Task: estimate the PBEsol result for HfO2 (polar orthorhombic, No. 29) doped with Ca and Ta on 6.25% and 12.5% of the cation sites respectively (stress-free, one quasi-random Hf26Ta4Ca2O64 cell, uniform polarization reversal through the tetragonal structure) (remark: not checked against measurements).
Answer: ferroelectric switching energy barrier 64.3 meV per formula unit, energy offset of the reversed-polarization state from the starting state, without dopant migration -13.5 meV per formula unit and c-axis spontaneous polarization, half the polarization change on switching 53.5 μC cm⁻²

Task: estimate the r²SCAN result for polar orthorhombic ZrO2 (space group Pca2_1) with 3.12% of the cations replaced by La and 1.56% of the anions replaced by Cl (stress-free, one quasi-random Zr31LaO63Cl cell, uniform polarization reversal with oxygen crossing the cation planes, through Pbcm) (remark: not checked against measurements).
Answer: ferroelectric switching energy barrier 138.3 meV per formula unit, energy offset of the reversed-polarization state from the starting state, without dopant migration 18.6 meV per formula unit and c-axis spontaneous polarization, half the polarization change on switching 65.3 μC cm⁻²

Task: estimate the PBEsol result for cerium-doped Hf0.5Zr0.5O2 in the polar Pca2_1 phase, Ce on 12.5% of cation sites ((111) film at +2% biaxial strain, one quasi-random Hf14Zr14Ce4O64 cell, uniform polarization reversal through the tetragonal structure) (remark: not checked against measurements).
Answer: ferroelectric switching energy barrier 26.7 meV per formula unit, energy offset of the reversed-polarization state from the starting state, without dopant migration -4.2 meV per formula unit and c-axis spontaneous polarization, half the polarization change on switching 43.1 μC cm⁻²

Q: What does PBEsol give for wurtzite AlN with 16.7% Mg and 16.7% Si on the cation sublattice ((0001) film at -1% biaxial strain, one quasi-random Al32Mg8Si8N48 cell, lowest unconstrained path found for polarization reversal in 48 formula units) (remark: not checked against measurements)?
A: The ferroelectric switching energy barrier is 86.7 meV per formula unit.

Q: What does LDA give for wurtzite GaN with 16.7% Be and 16.7% Ti on the cation sublattice (stress-free, one quasi-random Ga32Be8Ti8N48 cell, uniform polarization reversal through the layered hexagonal structure) (remark: not checked against measurements)?
A: The ferroelectric switching energy barrier is 298.9 meV per formula unit, the energy offset of the reversed-polarization state from the starting state, without dopant migration is 0.8 meV per formula unit and the c-axis spontaneous polarization, half the polarization change on switching is 136.3 μC cm⁻².

Task: estimate the LDA result for germanium-doped Hf0.75Zr0.25O2 in the polar Pca2_1 phase, Ge on 6.25% of cation sites (stress-free, one quasi-random Hf23Zr7Ge2O64 cell, uniform polarization reversal with oxygen crossing the cation planes, through Pbcm) (remark: not checked against measurements).
Answer: ferroelectric switching energy barrier 156.5 meV per formula unit, energy offset of the reversed-polarization state from the starting state, without dopant migration 0.1 meV per formula unit and c-axis spontaneous polarization, half the polarization change on switching 75.1 μC cm⁻²

Task: estimate the r²SCAN result for polar orthorhombic ZrO2 (space group Pca2_1) with 3.12% of the cations replaced by Al and 1.56% of the anions replaced by Cl (stress-free, one quasi-random Zr31AlO63Cl cell, uniform polarization reversal with the polar and spacer layers swapping roles) (remark: not checked against measurements).
Answer: ferroelectric switching energy barrier 35.2 meV per formula unit, energy offset of the reversed-polarization state from the starting state, without dopant migration 21.6 meV per formula unit and c-axis spontaneous polarization, half the polarization change on switching 44.1 μC cm⁻²

Task: estimate the LDA result for wurtzite AlN with 16.7% Mg and 16.7% Ti on the cation sublattice ((0001) film at 0% biaxial strain, one quasi-random Al32Mg8Ti8N48 cell, lowest unconstrained path found for polarization reversal in 48 formula units) (remark: not checked against measurements).
Answer: ferroelectric switching energy barrier 66.8 meV per formula unit

Q: What does LDA give for wurtzite AlN with Ti on 2.08% of the cation sites and C on 2.08% of the anion sites (stress-free, one quasi-random Al47TiCN47 cell, uniform polarization reversal through the layered hexagonal structure) (remark: not checked against measurements)?
A: The ferroelectric switching energy barrier is 182.0 meV per formula unit, the energy offset of the reversed-polarization state from the starting state, without dopant migration is 7.6 meV per formula unit and the c-axis spontaneous polarization, half the polarization change on switching is 135.0 μC cm⁻².

Q: What does r²SCAN give for wurtzite AlN with 16.7% Mg and 16.7% Sn on the cation sublattice (stress-free, one quasi-random Al32Mg8Sn8N48 cell, uniform polarization reversal through the layered hexagonal structure) (remark: not checked against measurements)?
A: The ferroelectric switching energy barrier is 231.2 meV per formula unit, the energy offset of the reversed-polarization state from the starting state, without dopant migration is -6.3 meV per formula unit and the c-axis spontaneous polarization, half the polarization change on switching is 126.3 μC cm⁻².

Task: estimate the r²SCAN result for wurtzite AlN with Ca on 16.7% of the cation sites and Hf on 16.7% of the cation sites ((0001) film at +1% biaxial strain, one quasi-random Al32Ca8Hf8N48 cell, lowest unconstrained path found for polarization reversal in 48 formula units) (remark: not checked against measurements).
Answer: ferroelectric switching energy barrier 43.5 meV per formula unit

Q: What does r²SCAN+rVV10 give for In-substituted polar orthorhombic ZrO2 with In on 6.25% of cation sites and 1.56% of the O sites vacant to compensate it ((001) film at +2% biaxial strain, one quasi-random Zr30In2O63 cell, uniform polarization reversal with oxygen crossing the cation planes, through Pbcm) (remark: not checked against measurements)?
A: The ferroelectric switching energy barrier is 151.6 meV per formula unit, the energy offset of the reversed-polarization state from the starting state, without dopant migration is 11.7 meV per formula unit and the c-axis spontaneous polarization, half the polarization change on switching is 69.9 μC cm⁻².

Task: estimate the r²SCAN+rVV10 result for Sr-substituted polar orthorhombic ZrO2 with Sr on 6.25% of cation sites and 3.12% of the O sites vacant to compensate it ((001) film at +2% biaxial strain, one quasi-random Zr30Sr2O62 cell, uniform polarization reversal with oxygen crossing the cation planes, through Pbcm) (remark: not checked against measurements).
Answer: ferroelectric switching energy barrier 124.6 meV per formula unit, energy offset of the reversed-polarization state from the starting state, without dopant migration 0.1 meV per formula unit and c-axis spontaneous polarization, half the polarization change on switching 65.4 μC cm⁻²

Q: What does PBEsol give for HfO2 (polar orthorhombic, No. 29) doped with Mg and Mo on 3.12% and 3.12% of the cation sites respectively (stress-free, one quasi-random Hf30MgMoO64 cell, uniform polarization reversal with the polar and spacer layers swapping roles) (remark: not checked against measurements; another path to the same state is lower)?
A: The ferroelectric switching energy barrier is 70.0 meV per formula unit.

Task: estimate the r²SCAN result for polar orthorhombic (Pca21) ZrO2 with Ca on 3.12% of the cation sites and W on 3.12% of the cation sites (stress-free, one quasi-random Zr30CaWO64 cell, uniform polarization reversal with oxygen crossing the cation planes, through Pbcm) (remark: not checked against measurements).
Answer: ferroelectric switching energy barrier 141.8 meV per formula unit, energy offset of the reversed-polarization state from the starting state, without dopant migration 0.1 meV per formula unit and c-axis spontaneous polarization, half the polarization change on switching 69.2 μC cm⁻²

Q: What does r²SCAN+rVV10 give for Hf0.5Zr0.5O2 (polar orthorhombic, No. 29) doped with Ca and W on 3.12% and 3.12% of the cation sites respectively (stress-free, one quasi-random Hf15Zr15CaWO64 cell, uniform polarization reversal through the tetragonal structure) (remark: not checked against measurements)?
A: The ferroelectric switching energy barrier is 46.6 meV per formula unit, the energy offset of the reversed-polarization state from the starting state, without dopant migration is -2.3 meV per formula unit and the c-axis spontaneous polarization, half the polarization change on switching is 53.1 μC cm⁻².